| Crystal | Case | Functional | Remark | Result |
|---|---|---|---|---|
| W(NtBu)2(NMe2)2 adsorbed on Si(111), with one CH3 on each top Si atom | coverage 0.65 per nm², intact | ωB97M-V//r2SCAN+rVV10 | not checked against measurements | binding energy to the surface (negative if bound) -0.73 eV |
| GaCl3 adsorbed on bare α-Al2O3(0001) | coverage 0.73 per nm², intact | HSE06-D3//r2SCAN+rVV10 | not checked against measurements; counts from the monomer, though the vapour can be largely dimers | binding energy to the surface (negative if bound) -4.74 eV |
| SiCl4 on Si-CH3-terminated α-cristobalite SiO2(101) (4.9 Si-CH3 per nm²) | adsorbed as the whole molecule, 0.61 per square nanometre | RPBE-D3//r2SCAN+rVV10 | not checked against measurements | binding energy to the surface (negative if bound) -0.31 eV |
| benzene adsorbed on β-Si3N4(0001) with 6.0 NH2 and 6.0 NH per nm² | adsorbed as the whole molecule, 0.67 per square nanometre | rev-vdW-DF2//r2SCAN+rVV10 | not checked against measurements | binding energy to the surface (negative if bound) -0.31 eV |
| OH adsorbed on bare CoSi2(111), ending in a Si-Co-Si trilayer | coverage 0.91 per nm², intact | r2SCAN+rVV10 | not checked against measurements | binding energy to the surface (negative if bound) -3.92 eV |
| EtOH adsorbed on bare bixbyite In2O3(111) | adsorbed as the whole molecule, 0.56 per square nanometre | RPBE-D3//r2SCAN+rVV10 | - | binding energy to the surface (negative if bound) -0.91 eV |
| SiCl4 on the SrO-terminated, hydroxylated tetragonal SrTiO3(001) surface (3.3 nm⁻² OH bridging two Sr atoms, 3.3 nm⁻² lattice OH) | adsorbed as the whole molecule, 0.83 per square nanometre | rev-vdW-DF2//r2SCAN+rVV10 | not checked against measurements; the real surface's reconstruction is left out; the surface is metastable, as it has a lower form; at best metastable, as a reacted form is lower in r2SCAN+rVV10; a bond of the surface opens | binding energy to the surface (negative if bound) -2.56 eV |
| EtI adsorbed on TiN(111), with a full layer of NH in the places of the next N | adsorbed as the whole molecule, 1.08 per square nanometre | r2SCAN+rVV10 | not checked against measurements; an idealized termination | binding energy to the surface (negative if bound) -0.44 eV |
| GaMe3 adsorbed on bare rutile TiO2(110) | adsorbed as the whole molecule, 0.87 per square nanometre | HSE06-D3//r2SCAN+rVV10 | not checked against measurements; depends on the slab's thickness; at best metastable, as a reacted form is lower in r2SCAN+rVV10 | binding energy to the surface (negative if bound) -1.00 eV |
| MoF6(ads) on H-precovered Mo(321) with an H areal density of 10.8 × 10^14 cm⁻² | cell cross-section 1.11 nm^2 | optB88-vdW//rev-vdW-DF2 | the same calculation in rev-vdW-DF2 missed its lab check on clean surfaces; an adsorbed state may be short-lived; a ligand has nearly left the adsorbed molecule | ΔE_ads (negative for stable adsorption) -2.52 eV |
| NH3(ads) on Cl-precovered Rh(111) with an Cl areal density of 6.0 × 10^14 cm⁻² | cell cross-section 1.01 nm^2 | rev-vdW-DF2 | this method missed its lab check on clean surfaces | ΔE_ads (negative for stable adsorption) -1.36 eV; change in adsorption energy relative to the clean surface (positive = weaker binding) -0.22 eV |
| XeF2/fluorinated m-HfO2(-111) (18.3 F nm⁻²) | adsorbed as the whole molecule, 0.76 per square nanometre | r2SCAN+rVV10 | not checked against measurements; the surface is metastable, as it has a lower form; a bond of the surface opens | binding energy to the surface (negative if bound) -0.99 eV |